Calculations on the nitrogen-nitrogen pair (N_Si–N_i) in diamond cubic Si (charge state 0) with DFT-r2SCAN (remark: such values missed their lab check; one k-point can split like atoms by about 0.3 eV; the frozen core may make Si's shifts 10 to 20% too large) yield an initial-state Si 2p binding-energy shift from the perfect crystal (mean over 2 atoms 4.0 Å from the defect's centre) of -0.17 eV, an initial-state Si 2p binding-energy shift from the perfect crystal (one atom 4.7 Å from the defect's centre, the lower in value of 2 sorts there) of 0.02 eV, an initial-state Si 2p binding-energy shift from the perfect crystal (one atom 4.7 Å from the defect's centre, the higher in value of 2 sorts there) of 0.20 eV and an initial-state Si 2p binding-energy shift from the perfect crystal (mean over 2 atoms 4.9 Å from the defect's centre) of -0.08 eV.